Computed values

the gas-phase ligand exchange ScCl3 + SiF4 → ScCl2F + SiClF3; PBE0-D3(BJ)//ωB97X-D3(BJ) (remark: not checked against measurements; the saddle lies below the separated products; part of the path wasn't followed, so the barrier may be higher); ΔH‡ (298 K, singlet, vs. separated reactants) 4.0 kJ mol⁻¹
ligand redistribution Ta(CH3O)5(g) + SiH2Cl2(g) → Ta(CH3O)4Cl(g) + SiH2ClOCH3(g); PBE0-D3(BJ)//ωB97X-D3(BJ) (remark: not checked against measurements); singlet TS enthalpy at 298 K with respect to the isolated reactants (step 2 of 2) -35.2 kJ mol⁻¹
protolytic elimination of HF from PtF6 + HCl to form PtClF5 in the gas phase; r²SCAN-D4//ωB97X-D3(BJ) (remark: the same calculation in ωB97M-V missed its lab check on activation energies; strong spin-orbit coupling is left out); relative enthalpy of the triplet transition state for step 2 of 2 at 298 K (separated reactants = 0) 44.1 kJ mol⁻¹
gas-phase ligand exchange Rh(hfac)(CO)2 + Si2H6 → RhH(CO)2 + CF3C(O)CHC(CF3)OSiH2SiH3, hfac: hexafluoroacetylacetonate; ωB97M-V//ωB97X-D3(BJ) (remark: not checked against measurements); singlet TS enthalpy at 298 K with respect to the isolated reactants (step 2 of 2) 102.1 kJ mol⁻¹
TaI5 + Al(N(CH3)2)3 → Ta(N(CH3)2)I4 + Al(N(CH3)2)2I (ligand exchange, gas phase); PBE0-D3(BJ)//ωB97X-D3(BJ) (remark: not checked against measurements; one step's saddle wasn't found in DFT); singlet TS enthalpy at 298 K with respect to the isolated reactants (step 2 of 2) -78.0 kJ mol⁻¹
vapor-phase oxidative addition (OA) step RhCl(PF3) + H2S → RhH(SH)Cl(PF3); CCSD(T)//ωB97X-D3(BJ) (remark: the same calculation in ωB97M-V missed its lab check on activation energies; part of the path wasn't followed, so the barrier may be higher; its basis overbinds saddles with such heavy atoms, so the barrier is probably too low); ΔH‡ (298 K, singlet, vs. separated reactants) -117.0 kJ mol⁻¹
the gas-phase ligand exchange PtF6 + SiH3N(CH3)2 → Pt(N(CH3)2)F5 + SiH3F; ωB97M-V//ωB97X-D3(BJ) (remark: not checked against measurements; one step's saddle wasn't found in DFT; strong spin-orbit coupling is left out); relative enthalpy of the triplet transition state for step 2 of 2 at 298 K (separated reactants = 0) -244.4 kJ mol⁻¹
gas-phase ligand metathesis Ta(N(CH3)2)5 + SiH2Cl2 → TaH(N(CH3)2)4 + SiHCl2N(CH3)2; ωB97M-V//ωB97X-D3(BJ) (remark: not checked against measurements); singlet TS enthalpy at 298 K with respect to the isolated reactants (step 1 of 2) 4.9 kJ mol⁻¹
ligand redistribution PtF6(g) + BCl3(g) → PtClF5(g) + BCl2F(g); PBE0-D3(BJ)//ωB97X-D3(BJ) (remark: not checked against measurements; strong spin-orbit coupling is left out); relative enthalpy of the triplet transition state for step 1 of 2 at 298 K (separated reactants = 0) -63.3 kJ mol⁻¹
insertion HfF4(g) + SiF2(g) → Hf(SiF3)F3(g); r²SCAN-D4//ωB97X-D3(BJ) (remark: the same calculation in ωB97M-V missed its lab check on activation energies; a lower saddle may exist; part of the path wasn't followed, so the barrier may be higher; a far lower saddle may exist); singlet TS enthalpy at 298 K with respect to the isolated reactants (step 2 of 2) -10.1 kJ mol⁻¹
ligand redistribution Pt(CH2CHCH2)2(g) + AlH3(g) → PtH(CH2CHCH2)(g) + AlH2(CH2CHCH2)(g); r²SCAN-D4//ωB97X-D3(BJ) (remark: not checked against measurements; a lower saddle may exist); singlet TS enthalpy at 298 K with respect to the isolated reactants (step 1 of 2) -65.4 kJ mol⁻¹
ligand redistribution RhCl(PF3)2(g) + SiH(CH3)3(g) → RhH(PF3)2(g) + SiCl(CH3)3(g); ωB97M-V//ωB97X-D3(BJ) (remark: not checked against measurements; one step's saddle wasn't found in DFT); singlet TS enthalpy at 298 K with respect to the isolated reactants (step 2 of 2) -67.1 kJ mol⁻¹